short-circuited Mo(110)/Hf<sub>0.5</sub>Zr<sub>0.5</sub>O<sub>2</sub>(001)/Mo(110) capacitor with a polar Pca2_1 film, 8 cation planes thick, ordered alloy, bcc Mo strained to fit the film, abrupt single-domain model, polarization counted from cubic fluorite, with 1/2 O added and 1/2 H added for each outermost cation at its top interface, polarized toward the top interface / RPBE on r2SCAN+rVV10 geometries (remark: not checked against measurements; includes any change in the interface's reconstruction) / energy change from the stoichiometric interface (relative to O2 and H2 at 0 K, uncorrected) -3.55 eV per OH added
3-layer MoSe<sub>2</sub> with AbA BcB AbA stacking, anions in capital letters, lowest plane first, electric field D/ε0 applied along the stacking axis, positive bottom to top, atoms not allowed to move / rev-vdW-DF2 (remark: not checked against measurements) / calculated band gap at -2 V/nm 0.930 eV / calculated band gap at -1 V/nm 0.992 eV / calculated band gap at -0.4 V/nm 1.010 eV / calculated band gap at 0 V/nm 1.014 eV / calculated band gap at 0.4 V/nm 1.010 eV / calculated band gap at 1 V/nm 0.992 eV
elementary step CH<sub>2</sub>CHCH* + * → CH<sub>2</sub>CHC* + H* on Rh(111) / RPBE//rev-vdW-DF2 / activation barrier from the adsorbed reactant 0.38 eV
a-In–Ga–Zn–O with cation ratio In:Ga:Zn = 1:2:1, O atom (bonded to 1 In, 1 Ga and 1 Zn; 2.85 Å from the defect) at an O vacancy holding two H (charge +2; as one H on metal and a hydroxyl; the missing O was bonded to 1 In, 2 Ga and 1 Zn; nearest metals Ga at 1.7 Å, Ga at 2.2 Å, In at 2.4 Å, Zn at 2.5 Å and Zn at 3.6 Å) / LAK on r2SCAN geometries (remark: such values missed their lab check; a learned potential made the glass) / quadrupole coupling C_Q of ¹⁷O 4.07 MHz
gaseous AsO2Cl, name: chlorodioxoarsenic / ωB97M-V without VV10//ωB97X-D3(BJ) / dipole moment 1.98 D
indium gallium zinc oxide [P2/m], pair made of a vacancy on the Zn sublattice and a vacancy on the Zn sublattice, Ga and Zn ordered in rows, charge -1, spin 1/2, about C1 symmetry, nucleus: In with 6 O at 2.07 to 2.30 Å, 3.9 Å from the atom with the most spin / HSE06 (remark: the isotropic part lacks core polarization) / isotropic ¹¹⁵In hyperfine coupling a -4.91 MHz / axial ¹¹⁵In hyperfine coupling b (A∥ = a + 2b) 0.22 MHz
gas-phase dissociative ionization e⁻ + SiH2(SMe) → SiH2⁺ + SMe + 2 e⁻ / B2GP-PLYP-D3(BJ)//ωB97X-D3(BJ) (remark: not checked against measurements) / thermochemical threshold energy at 0 K 11.66 eV
beta-trisilicon tetranitride, Bi at the Si position, total spin moment of 0 μB in the +1 charge state and 1 μB in the 0 charge state / HISS (remark: one charge is never the lowest (negative U); such values missed their lab check) / relaxation energy (charge +1, from the geometry of charge 0) 0.97 eV / Huang Rhys factor (charge +1, from the geometry of charge 0) 14 / effective phonon energy (charge +1, along the +1/0 configuration coordinate) 62 meV / relaxation energy (charge 0, from the geometry of charge +1) 1.01 eV / Huang Rhys factor (charge 0, from the geometry of charge +1) 15 / effective phonon energy (charge 0, along the +1/0 configuration coordinate) 59 meV
H-loss channel forming HfH<sub>3</sub>⁻ in DEA to gaseous HfH<sub>4</sub> / B2GP-PLYP-D3(BJ)//ωB97X-D3(BJ) (remark: not checked against measurements; a ground state's spin is unsure) / thermochemical threshold energy at 0 K 2.82 eV
a-In–Ga–Zn–O with cation ratio In:Ga:Zn = 5:1:3, In atom (neighbours O at 2.05, 2.13, 2.20, 2.21 and 2.37 Å; H at 2.20 Å; nearest metal In at 3.09 Å; 2.2 Å from the defect) at interstitial H (charge 0; as H on metal; nearest metals Zn at 1.7 Å, In at 2.2 Å, Zn at 2.6 Å, Ga at 3.0 Å and Ga at 3.2 Å) / r2SCAN (remark: a learned potential made the glass; the structure isn't a minimum in HSE06; this form is never the stable one in HSE06) / net s spin on the atom (in its PAW sphere) -0.004 electrons / net p spin on the atom (in its PAW sphere) 0.002 electrons / net d spin on the atom (in its PAW sphere) 0.007 electrons
alpha-Al2O3 [R-3c], C on Al's site, charge +1, C relaxed off the site, no free-carrier scattering, 1e20 defects/cm³, averaged over directions / r2SCAN + T-matrix and Boltzmann transport (remark: this method missed its lab check on dopants that give free carriers; the defect's scattering is probably a little low) / lattice thermal conductivity at 300 K (free paths limited by boundaries to 20 nm) 10.5 W/(m K) / lattice thermal conductivity at 300 K (free paths limited by boundaries to 100 nm) 16.7 W/(m K) / lattice thermal conductivity at 300 K (free paths limited by boundaries to 1000 nm) 24.9 W/(m K)
monoclinic hafnium dioxide, pair made of a F interstitial and F at the O position, charge -1, spin 1/2, on the O site with 3 Hf at a mean 2.08 Å, about C1 symmetry, nucleus: Hf with 7 O at 2.05 to 2.26 Å, 3.42 Å from the atom with the most spin / PBEsol on HSE06 geometries (remark: hardly checked against measurements for such a metal; the orbital term is left out, and may be large; the isotropic part lacks core polarization) / isotropic ¹⁷⁷Hf hyperfine coupling a 21.8 MHz / axial ¹⁷⁷Hf hyperfine coupling b (A∥ = a + 2b) -0.67 MHz
h-boron nitride [P6<sub>3</sub>/mmc], Co interstitial, dopant-favourable growth limit, μ_Co − μ_Co(elemental) = 0 eV / r2SCAN+rVV10 with HSE06 band edges (remark: a lower state may be missing; an unsure finite-size correction; not checked against measurements) / formation energy with Fermi level at valence band top (charge +2) 0.15 eV
an extra Na atom in hydrogenated amorphous silicon carbide (SiC:H) with 42% H, charge +1, mean over cells' lowest sites / r2SCAN (remark: the glass is a bond-switching model) / net spin moment 0 μB
reaction Si(CH3)(OC(CH3)(CHC(CH3)(O)))* → acac* + SiCH3* on Ni(111), acac: acetylacetonate / rev-vdW-DF2 (remark: the saddle has no imaginary mode on a rigid slab) / Si-O distance in the transition state (breaking bond) 2.39 Å / net Bader charge on the adsorbate in the transition state -0.24 e / zero-point correction to the forward barrier -0.02 eV
zinc-blende InP [F-43m], C on P's site next to interstitial H, charge 0, C3v symmetry, local vibrational mode: the highest of 4, mainly a stretch of C-H / r2SCAN / harmonic wavenumber 2841 cm-1 / harmonic wavenumber (64-site cell, one k-point) 2861 cm-1 / harmonic wavenumber (D in place of the defect's H) 2081 cm-1 / harmonic wavenumber (¹³C in place of ¹²C at the defect's C) 2833 cm-1